Computed values

When coesite (silicon(IV) oxide) (C2/c) (biaxially strained by +1.6% in the (010) plane, cell otherwise fixed) is calculated with HSE06, the mean distance to the nearest neighbour is 1.619 Å, the shortest distance from Si to its first shell of neighbours is 1.614 Å and the longest distance from Si to its first shell of neighbours is 1.628 Å.
We ran r2SCAN on ScCoTiSi2 (C2/m) (+3% biaxial strain in the (100) plane, other dimensions held) and found that its mean distance to the nearest neighbour is 2.463 Å, its shortest distance from Co to its first shell of neighbours is 2.262 Å and its longest distance from Co to its first shell of neighbours is 2.378 Å.
We ran r2SCAN on Ag (Fm-3m) (-0.75% biaxial strain in the (111) plane) and found that its mean distance to the nearest neighbour is 2.880 Å and its shortest distance from Ag to its first shell of neighbours is 2.880 Å.
We ran r2SCAN on calcium copper telluride (CaCuTe₂) (P4/mmm) (in the CaAgTe₂ lattice) and found that its mean distance to the nearest neighbour is 3.068 Å and its mean distance from the Cu site to its 6 nearest neighbours is 3.074 Å.
We ran HSE06+D3 on LuYCl₂Br₄ (C2) (biaxially strained by +1.5% in the (001) plane, cell otherwise fixed) and found that its mean distance to the nearest neighbour is 2.692 Å, its shortest distance from Y to its first shell of neighbours is 2.649 Å and its longest distance from Y to its first shell of neighbours is 2.804 Å.
When magnesium yttrium telluride (MgY₂Te₄) (R3̄m) (in the MgBi₂Te₄ lattice) is calculated with r2SCAN+D3(BJ), the mean distance to the nearest neighbour is 2.977 Å and the mean distance from the Y site to its 6 nearest neighbours is 3.099 Å.
We ran r2SCAN on Lu2GeTe (I-42d) (on the lattice of In2GeTe) and found that its mean distance to the nearest neighbour is 2.707 Å and its mean distance from the Lu site to its 4 nearest neighbours is 2.778 Å.
When ordered CoSi₀.₅Ge₀.₅ (Cm) (+1.6% [001] uniaxial strain, lateral dimensions fixed) is calculated with r2SCAN, the mean distance to the nearest neighbour is 2.347 Å, the shortest distance from Si to its first shell of neighbours is 2.321 Å and the longest distance from Si to its first shell of neighbours is 2.840 Å.
We ran HSE06 on HgCd4Se2Te3 (R3m) (on the lattice of HgZn4Se2Te3) and found that its mean distance to the nearest neighbour is 2.612 Å and its mean distance from the Cd site to its 4 nearest neighbours is 2.623 Å.
When yttrium bismuth oxide (YBiO₄) (I4₁/amd) (in the YVO₄ lattice) is calculated with r2SCAN, the mean distance to the nearest neighbour is 1.960 Å and the mean distance from the Bi site to its 4 nearest neighbours is 1.918 Å.
When In₃TeS₂ (P3̄m1) (in the Bi₃TeS₂ lattice) is calculated with r2SCAN+D3(BJ), the mean distance to the nearest neighbour is 2.806 Å and the mean distance from the In site to its first shell of neighbours is 2.917 Å.
When the Hg-Ag compound Hg₄Ag (I4/m) is calculated with r2SCAN (remark: doubtful), the mean distance to the nearest neighbour is 3.047 Å, the lattice constant a is 6.977 Å and the lattice constant c is 4.749 Å.
We ran r2SCAN on ordered In₀.₅Ga₀.₂₅Al₀.₂₅Sb (Amm2) (biaxially strained by +1% in the (001) plane, cell otherwise fixed) and found that its mean distance to the nearest neighbour is 2.738 Å, its shortest distance from Sb to its first shell of neighbours is 2.704 Å and its longest distance from Sb to its first shell of neighbours is 2.834 Å.
When the Rh-Cu-Al compound RhCu₂Al₄ (Cmmm) (biaxially strained by +2% in the (001) plane, cell otherwise fixed) is calculated with r2SCAN, the mean distance to the nearest neighbour is 2.563 Å, the shortest distance from Cu to its first shell of neighbours is 2.552 Å and the longest distance from Cu to its first shell of neighbours is 3.106 Å.
When Hf₅Si₂N₃ (R3̄m) (in the Hf₅Al₂N₃ lattice) is calculated with r2SCAN, the mean distance to the nearest neighbour is 2.395 Å and the mean distance from the Si site to its 12 nearest neighbours is 3.017 Å.
We ran PBEsol on ScBiO3 (Cc) (+1.5% uniaxial strain along [001], other dimensions held) and found that its mean distance to the nearest neighbour is 2.117 Å, its shortest distance from Bi to its first shell of neighbours is 2.200 Å and its longest distance from Bi to its first shell of neighbours is 2.485 Å.